First-principles data

We ran DFT-r2SCAN on Ta on the Rh site (TaRh) in CsCl-type InRh (6.25% Ta substitution) and found that its DOS within ~0.4 eV of E$_{F}$ is 0.510 states/eV per atom. When a neutral Pd vacancy (VPd) (site 2 of 4) in tetragonal Sn$_{2}$AuPd$_{9}$ (space group P4/mmm, no. 123) (24-atom supercell) is calculated with WC, the DOS within ~0.4 eV of E$_{F}$ is 0.783 states/eV per atom. When FeCo3PtNi3 (space group R-3m) is calculated with DFT-r2SCAN, the DOS within ~0.4 eV of E$_{F}$ is 0.850 states/eV per atom, the spin polarisation of the electronic states near the Fermi level is -68.95 % and the maximum local spin moment is 3.071 Bohr magnetons. We ran DFT-HSE06 on Pt on the Pd site (PtPd) in monoclinic SnCu$_{2}$Pd$_{2}$ (space group C2/m, no. 12) (sublattice concentration 1/12) and found that its DOS within ~0.4 eV of E$_{F}$ is 0.292 states/eV per atom. When Cd substituting for Al in NbNiAl2 (space group P4/mmm) (1 in 16) is calculated with DFT (LDA), the DOS within ~0.4 eV of E$_{F}$ is 0.416 states/eV per atom. We ran DFT-HSE06 on triclinic Sn$_{5}$SiGe$_{6}$ (space group P1, no. 1) and found that its DOS within ~0.4 eV of E$_{F}$ is 0.051 states/eV per atom. When monoclinic BiY$_{6}$Se$_{5}$ (space group C2/m, no. 12) is calculated with r2SCAN+SOC, the DOS within ~0.4 eV of E$_{F}$ is 0.437 states/eV per atom. We ran AM05 on ZrPdIn2 (space group P4/mmm) and found that its DOS within ~0.4 eV of E$_{F}$ is 0.467 states/eV per atom. When Ag on the vanadium site (Ag$_{\mathrm{V}}$) in D022 Al$_{3}$V (sublattice concentration 1/9) is calculated with DFT-HSE06, the DOS within ~0.4 eV of E$_{F}$ is 0.158 states/eV per atom. When orthorhombic GaFeGe (space group Fddd, no. 70) is calculated with DFT-HSE06, the DOS within ~0.4 eV of E$_{F}$ is 0.333 states/eV per atom, the spin polarisation of the electronic states near the Fermi level is -9.08 % and the maximum local spin moment is 2.638 Bohr magnetons. We ran TM on orthorhombic GaCuSc (space group Pnma, no. 62) and found that its DOS within ~0.4 eV of E$_{F}$ is 0.571 states/eV per atom. When orthorhombic AuPd$_{3}$La$_{2}$P$_{4}$ (space group C222, no. 21) is calculated with optPBE-vdW, the DOS within ~0.4 eV of E$_{F}$ is 0.361 states/eV per atom. We ran OFR2 on rhombohedral Al$_{8}$C$_{3}$N$_{4}$ (space group R$\bar{3}$m, no. 166) and found that its DOS within ~0.4 eV of E$_{F}$ is 0.089 states/eV per atom. We ran optPBE-vdW on Si on the Ga site (SiGa) (site 1 of 5) in monoclinic Ga$_{9}$Zn$_{3}$Sr (space group C2/m, no. 12) (11.1% Si substitution) and found that its DOS within ~0.4 eV of E$_{F}$ is 0.349 states/eV per atom. When Sn on the Ga site (SnGa) (4-fold site) in orthorhombic Ga$_{3}$Cu$_{4}$AgY$_{2}$ (space group C222, no. 21) (sublattice concentration 1/9) is calculated with r2SCAN+SOC, the DOS within ~0.4 eV of E$_{F}$ is 0.494 states/eV per atom. We ran DFT-HSE06 on trigonal Rh$_{2}$SrO$_{6}$ (space group P$\bar{3}$1m, no. 162) and found that its DOS within ~0.4 eV of E$_{F}$ is 0.272 states/eV per atom, its spin polarisation of the electronic states near the Fermi level is -100 % and its maximum local spin moment is 0.876 Bohr magnetons. We ran DFT-r2SCAN on tetragonal CoRh$_{2}$ScC (space group P4/mmm, no. 123) and found that its DOS within ~0.4 eV of E$_{F}$ is 0.384 states/eV per atom. When a neutral Ca vacancy (VCa) in monoclinic Al$_{3}$Ir$_{2}$Ca$_{2}$ (space group C2/m, no. 12) (28-atom supercell) is calculated with DFT-HSE06, the DOS within ~0.4 eV of E$_{F}$ is 0.386 states/eV per atom. We ran DFT-HSE06 on a neutral In vacancy (site 2 of 2) in AgCuIn4 (space group Cccm) (36-atom cell) and found that its DOS within ~0.4 eV of E$_{F}$ is 0.308 states/eV per atom. When MnCoFe2Pd6Ni6 (space group I4mm) is calculated with LAK, the DOS within ~0.4 eV of E$_{F}$ is 0.626 states/eV per atom, the spin polarisation of the electronic states near the Fermi level is -56.99 % and the maximum local spin moment is 3.882 Bohr magnetons. When Hf substituting for Zr in Zr2V3Ir (space group P63/mmc) (25% Hf) is calculated with rev-vdW-DF2, the DOS within ~0.4 eV of E$_{F}$ is 1.043 states/eV per atom. When In on the Sn site (InSn) (site 1 of 2) in triclinic Sn$_{3}$Ta$_{2}$Se$_{10}$ (space group P$\bar{1}$, no. 2) (sublattice concentration 1/6) is calculated with r2SCAN+D3(BJ), the DOS within ~0.4 eV of E$_{F}$ is 0.257 states/eV per atom. When a neutral Rh-on-Zn antisite (RhZn) in tetragonal ZnRh$_{2}$Mo (space group P4/mmm, no. 123) (32-atom supercell) is calculated with DFT-PBEsol, the DOS within ~0.4 eV of E$_{F}$ is 0.710 states/eV per atom. We ran DFT-r2SCAN on Y4ScP5 (space group I4/m) and found that its DOS within ~0.4 eV of E$_{F}$ is 0.082 states/eV per atom.